First-principles data

r²SCAN+rVV10 run on KPuBr4 in C2/m finished: b-axis hole mass m_h,b = 26 m_0